Calculated properties

Formula  Symmetry  Case  Method  Remark  Result
Ta₂N  No. 164  freestanding [0001]-oriented nanowire, 0.65 nm in diameter,, longitudinal transport at 300 K, one 12-atom Ta₈N₄ unit per period  RPBE on rescaled r2SCAN geometries  not checked against measurements; another spin state competes  ballistic conductance for a Fermi level shift of -0.2 eV 1.40 G₀; ballistic conductance for a Fermi level shift of -0.1 eV 1.12 G₀; ballistic conductance for a Fermi level shift of +0.1 eV 1.48 G₀; ballistic conductance for a Fermi level shift of +0.2 eV 2.34 G₀
orthorhombic antipolar ZrO₂ (space group No. 61, Pbca) containing lanthanum on 6.25% of its cation sites and charge-balancing oxygen vacancies on 1.56% of its O sites  -  film constrained in plane to the (001) net of the polar phase, biaxially strained by +1%, own lowest-energy orientation, alloy modeled by one Zr₃₀La₂O₆₃ SQS  DFT-r2SCAN  not checked against measurements  energy difference from the polar Pca2_1 film, E − E_film(Pca2_1) -4.2 meV per formula unit
reaction Si2H6* → 2 SiH3* on Co/Si-terminated CoSi(100) precovered with 0.6 iPr-dad per nm²  -  1.56 nm² cell, iPr-dad: 1,4-diisopropyl-1,4-diazabutadiene  RPBE//rev-vdW-DF2  it may split as it lands  energy barrier for the surface reaction from the adsorbed initial state 0.59 eV
In-Ga-Zn oxide (amorphous, 1:3:6 metal atomic ratio)  -  O atom (bonded to 1 Ga and 3 Zn; 3.91 Å from the defect) at interstitial H (charge +1; as a hydroxyl; nearest metals Ga at 2.4 Å, Ga at 2.5 Å, Zn at 2.8 Å, In at 3.4 Å and Zn at 3.5 Å)  HSE06 on r2SCAN geometries  such values missed their lab check; a learned potential made the glass  ¹⁷O quadrupolar coupling constant C_Q 3.02 MHz